crystal  system  method  remark  result
gas-phase reaction Co(iPrCp)2 → Co(iPrCp) + iPrCp  -  a collision-limit estimate on PBE0-D3(BJ)  not checked against measurements; a ground state's spin is unsure  maximum possible log10 k∞ at 200 °C, k∞ in s⁻¹ -16.9; maximum possible log10 k∞ at 300 °C, k∞ in s⁻¹ -10.1; maximum possible log10 k∞ at 400 °C, k∞ in s⁻¹ -5.4
gas-phase reaction TiCl3(NH2) → TiCl2(NH2) + Cl  -  a collision-limit estimate on ωB97M-V//PBE0-D3(BJ)  not checked against measurements  maximum possible log10 k∞ at 200 °C, k∞ in s⁻¹ -24.1; maximum possible log10 k∞ at 300 °C, k∞ in s⁻¹ -17.1; maximum possible log10 k∞ at 400 °C, k∞ in s⁻¹ -12.1
gas-phase reaction Sn(SiH3)Cl3 → Sn(SiH3)Cl2 + Cl  -  a collision-limit estimate on ωB97M-V//PBE0-D3(BJ)  not checked against measurements  maximum possible log10 k∞ at 200 °C, k∞ in s⁻¹ -22.5; maximum possible log10 k∞ at 300 °C, k∞ in s⁻¹ -15.5; maximum possible log10 k∞ at 400 °C, k∞ in s⁻¹ -10.6
gas-phase reaction TaEtCl4 → TaCl4 + Et  -  a collision-limit estimate on ωB97M(2)//PBE0-D3(BJ)  not checked against measurements  maximum possible log10 k∞ at 200 °C, k∞ in s⁻¹ -4.6; maximum possible log10 k∞ at 300 °C, k∞ in s⁻¹ -0.4; maximum possible log10 k∞ at 400 °C, k∞ in s⁻¹ 2.6
gas-phase reaction Hf(SiMe3)(NMe2)3 → Hf(NMe2)3 + SiMe3  -  a collision-limit estimate on ωB97M-V//PBE0-D3(BJ)  not checked against measurements  maximum possible log10 k∞ at 200 °C, k∞ in s⁻¹ -12.6; maximum possible log10 k∞ at 300 °C, k∞ in s⁻¹ -7.0; maximum possible log10 k∞ at 400 °C, k∞ in s⁻¹ -3.0
gas-phase reaction LaCp3(C2H4) → LaCp3 + C2H4  -  a collision-limit estimate on ωB97M(2)//PBE0-D3(BJ)  not checked against measurements  maximum possible log10 k∞ at 200 °C, k∞ in s⁻¹ 12.7
the gas-phase reaction AlH2Br → AlHBr + H  -  a collision-limit estimate on r2SCAN-D4//PBE0-D3(BJ)  not checked against measurements  maximum possible log10 k∞ at 200 °C, k∞ in s⁻¹ -19.6; maximum possible log10 k∞ at 300 °C, k∞ in s⁻¹ -13.3; maximum possible log10 k∞ at 400 °C, k∞ in s⁻¹ -8.8
the gas-phase reaction CoH(CO)4 → CoH(CO)3 + CO  -  a collision-limit estimate on r2SCAN-D4//PBE0-D3(BJ)  not checked against measurements  maximum possible log10 k∞ at 200 °C, k∞ in s⁻¹ -1.4; maximum possible log10 k∞ at 300 °C, k∞ in s⁻¹ 2.0; maximum possible log10 k∞ at 400 °C, k∞ in s⁻¹ 4.5
the gas-phase reaction IrCp(CO)(thf) → IrCp(thf) + CO  thf: tetrahydrofuran  a collision-limit estimate on ωB97M-V//PBE0-D3(BJ)  not checked against measurements  maximum possible log10 k∞ at 200 °C, k∞ in s⁻¹ -9.5; maximum possible log10 k∞ at 300 °C, k∞ in s⁻¹ -4.6; maximum possible log10 k∞ at 400 °C, k∞ in s⁻¹ -1.1
gas-phase reaction Mo(CO)5(NCMe) → Mo(CO)4(NCMe) + CO  NCMe: acetonitrile  a collision-limit estimate on ωB97M-V//PBE0-D3(BJ)  not checked against measurements  maximum possible log10 k∞ at 200 °C, k∞ in s⁻¹ 3.0; maximum possible log10 k∞ at 300 °C, k∞ in s⁻¹ 5.8; maximum possible log10 k∞ at 400 °C, k∞ in s⁻¹ 7.7
gas-phase reaction [Ge(NMe2)2]2 → 2 Ge(NMe2)2  -  a collision-limit estimate on CCSD(T)//PBE0-D3(BJ)  not checked against measurements  maximum possible log10 k∞ at 200 °C, k∞ in s⁻¹ 10.3; maximum possible log10 k∞ at 300 °C, k∞ in s⁻¹ 11.9; maximum possible log10 k∞ at 400 °C, k∞ in s⁻¹ 13.1
gas-phase reaction Pd(MeCp)2 → Pd(MeCp) + MeCp  -  a collision-limit estimate on r2SCAN-D4//PBE0-D3(BJ)  not checked against measurements; a ground state's spin is unsure  maximum possible log10 k∞ at 200 °C, k∞ in s⁻¹ -8.0; maximum possible log10 k∞ at 300 °C, k∞ in s⁻¹ -3.1; maximum possible log10 k∞ at 400 °C, k∞ in s⁻¹ 0.4
gas-phase reaction Fe(C4H6)(CO)3 → Fe(C4H6)(CO)2 + CO  C4H6: butadiene  a collision-limit estimate on PBE0-D3(BJ)  not checked against measurements; a ground state's spin is unsure  maximum possible log10 k∞ at 200 °C, k∞ in s⁻¹ 0.4; maximum possible log10 k∞ at 300 °C, k∞ in s⁻¹ 3.7; maximum possible log10 k∞ at 400 °C, k∞ in s⁻¹ 6.1
the gas-phase reaction ScCp2(OEt) → ScCp2 + OEt  -  a collision-limit estimate on r2SCAN-D4//PBE0-D3(BJ)  not checked against measurements  maximum possible log10 k∞ at 200 °C, k∞ in s⁻¹ -26.7; maximum possible log10 k∞ at 300 °C, k∞ in s⁻¹ -18.6; maximum possible log10 k∞ at 400 °C, k∞ in s⁻¹ -12.8
the gas-phase reaction GeF4(OMe2) → GeF4 + Me2O  -  a collision-limit estimate on ωB97M(2)//PBE0-D3(BJ)  not checked against measurements  maximum possible log10 k∞ at 200 °C, k∞ in s⁻¹ 12.7
gas-phase reaction NiF → Ni + F  -  a collision-limit estimate on ωB97M(2)//PBE0-D3(BJ)  not checked against measurements; a ground state's spin is unsure; the program warned about an electronic state  maximum possible log10 k∞ at 200 °C, k∞ in s⁻¹ -34.0; maximum possible log10 k∞ at 300 °C, k∞ in s⁻¹ -25.4; maximum possible log10 k∞ at 400 °C, k∞ in s⁻¹ -19.3
gas-phase reaction MnBr(CO)5 → MnBr(CO)4 + CO  -  a collision-limit estimate on r2SCAN-D4//PBE0-D3(BJ)  not checked against measurements  maximum possible log10 k∞ at 200 °C, k∞ in s⁻¹ 4.0; maximum possible log10 k∞ at 300 °C, k∞ in s⁻¹ 6.6; maximum possible log10 k∞ at 400 °C, k∞ in s⁻¹ 8.3
the gas-phase reaction GaCl2(OMe) → GaCl2 + OMe  -  a collision-limit estimate on PBE0-D3(BJ)  not checked against measurements  maximum possible log10 k∞ at 200 °C, k∞ in s⁻¹ -18.1; maximum possible log10 k∞ at 300 °C, k∞ in s⁻¹ -11.7; maximum possible log10 k∞ at 400 °C, k∞ in s⁻¹ -7.2
the gas-phase reaction Ag(dmap) → Ag + dmap  dmap: 1-dimethylamino-2-propoxo  a collision-limit estimate on ωB97M(2)//PBE0-D3(BJ)  not checked against measurements  maximum possible log10 k∞ at 200 °C, k∞ in s⁻¹ -8.0; maximum possible log10 k∞ at 300 °C, k∞ in s⁻¹ -3.7; maximum possible log10 k∞ at 400 °C, k∞ in s⁻¹ -0.6
gas-phase reaction MoCl2 → MoCl + Cl  -  a collision-limit estimate on r2SCAN-D4//PBE0-D3(BJ)  not checked against measurements  maximum possible log10 k∞ at 200 °C, k∞ in s⁻¹ -26.9; maximum possible log10 k∞ at 300 °C, k∞ in s⁻¹ -19.5; maximum possible log10 k∞ at 400 °C, k∞ in s⁻¹ -14.3
gas-phase reaction Ir(MeCp)(C2H4)2 → Ir(C2H4)2 + MeCp  -  a collision-limit estimate on PBE0-D3(BJ)  not checked against measurements  maximum possible log10 k∞ at 200 °C, k∞ in s⁻¹ -17.7; maximum possible log10 k∞ at 300 °C, k∞ in s⁻¹ -11.0; maximum possible log10 k∞ at 400 °C, k∞ in s⁻¹ -6.3
gas-phase reaction W(NtBu)2Cl2 → W(NtBu)2Cl + Cl  -  a collision-limit estimate on PBE0-D3(BJ)  not checked against measurements  maximum possible log10 k∞ at 200 °C, k∞ in s⁻¹ -30.9; maximum possible log10 k∞ at 300 °C, k∞ in s⁻¹ -22.3; maximum possible log10 k∞ at 400 °C, k∞ in s⁻¹ -16.4
the gas-phase reaction LuF3 → LuF2 + F  -  a collision-limit estimate on CCSD(T)//PBE0-D3(BJ)  not checked against measurements  maximum possible log10 k∞ at 200 °C, k∞ in s⁻¹ -51.6; maximum possible log10 k∞ at 300 °C, k∞ in s⁻¹ -39.7; maximum possible log10 k∞ at 400 °C, k∞ in s⁻¹ -31.3
gas-phase reaction SnMe(OH)3 → SnMe(OH)2 + OH  -  a collision-limit estimate on CCSD(T)//PBE0-D3(BJ)  not checked against measurements  maximum possible log10 k∞ at 200 °C, k∞ in s⁻¹ -24.7; maximum possible log10 k∞ at 300 °C, k∞ in s⁻¹ -17.2; maximum possible log10 k∞ at 400 °C, k∞ in s⁻¹ -11.9
gas-phase reaction Pd(PMe3)4 → Pd(PMe3)3 + PMe3  -  a collision-limit estimate on ωB97M-V//PBE0-D3(BJ)  not checked against measurements  maximum possible log10 k∞ at 200 °C, k∞ in s⁻¹ 11.9
gas-phase reaction W(CO)5(PEt3) → W(CO)5 + PEt3  -  a collision-limit estimate on ωB97M-V//PBE0-D3(BJ)  not checked against measurements  maximum possible log10 k∞ at 200 °C, k∞ in s⁻¹ -5.7; maximum possible log10 k∞ at 300 °C, k∞ in s⁻¹ -1.2; maximum possible log10 k∞ at 400 °C, k∞ in s⁻¹ 1.9
gas-phase reaction AsMeCl2 → AsCl2 + Me  -  a collision-limit estimate on r2SCAN-D4//PBE0-D3(BJ)  not checked against measurements  maximum possible log10 k∞ at 200 °C, k∞ in s⁻¹ -8.5; maximum possible log10 k∞ at 300 °C, k∞ in s⁻¹ -3.8; maximum possible log10 k∞ at 400 °C, k∞ in s⁻¹ -0.6
gas-phase reaction Li(OMe) → Li + OMe  -  a collision-limit estimate on CCSD(T)//PBE0-D3(BJ)  not checked against measurements  maximum possible log10 k∞ at 200 °C, k∞ in s⁻¹ -25.2; maximum possible log10 k∞ at 300 °C, k∞ in s⁻¹ -17.9; maximum possible log10 k∞ at 400 °C, k∞ in s⁻¹ -12.8
the gas-phase reaction SiEtCl3 → SiEtCl2 + Cl  -  a collision-limit estimate on CCSD(T)//PBE0-D3(BJ)  not checked against measurements  maximum possible log10 k∞ at 200 °C, k∞ in s⁻¹ -34.0; maximum possible log10 k∞ at 300 °C, k∞ in s⁻¹ -25.0; maximum possible log10 k∞ at 400 °C, k∞ in s⁻¹ -18.8
the gas-phase reaction GeH3(CF3) → GeH2(CF3) + H  -  a collision-limit estimate on CCSD(T)//PBE0-D3(BJ)  not checked against measurements  maximum possible log10 k∞ at 200 °C, k∞ in s⁻¹ -22.6; maximum possible log10 k∞ at 300 °C, k∞ in s⁻¹ -15.6; maximum possible log10 k∞ at 400 °C, k∞ in s⁻¹ -10.7
gas-phase reaction MgCl(NCO) → MgCl + NCO  -  a collision-limit estimate on PBE0-D3(BJ)  not checked against measurements  maximum possible log10 k∞ at 200 °C, k∞ in s⁻¹ -30.7; maximum possible log10 k∞ at 300 °C, k∞ in s⁻¹ -22.2; maximum possible log10 k∞ at 400 °C, k∞ in s⁻¹ -16.2
the gas-phase reaction Sn(NMe2)3(OiPr) → Sn(NMe2)2(OiPr) + NMe2  -  a collision-limit estimate on ωB97M-V//PBE0-D3(BJ)  not checked against measurements  maximum possible log10 k∞ at 200 °C, k∞ in s⁻¹ -6.4; maximum possible log10 k∞ at 300 °C, k∞ in s⁻¹ -1.7; maximum possible log10 k∞ at 400 °C, k∞ in s⁻¹ 1.5